First-principles data

compound; space group; theory; result
tetragonal intermetallic Au12In3Al; P4/mmm; r²SCAN; "mean Bader charge (Au) -0.37 e; mean Bader charge (In) 0.90 e; mean Bader charge (Al) 1.69 e"
Lu4Zn5Ge6; Cmc21; r²SCAN; "mean Bader charge (Lu) 1.63 e; mean Bader charge (Zn) 0.12 e; mean Bader charge (Ge) -1.19 e"
rhombohedral manganese vanadium selenide MnV3Se6; R3; r²SCAN; "mean Bader charge (Mn) 1.18 e; mean Bader charge (V) 1.37 e; mean Bader charge (Se) -0.88 e"
TaVGaC; P-6m2; r²SCAN; "mean Bader charge (Ta) 1.30 e; mean Bader charge (V) 1.25 e; mean Bader charge (Ga) -0.65 e; mean Bader charge (C) -1.90 e"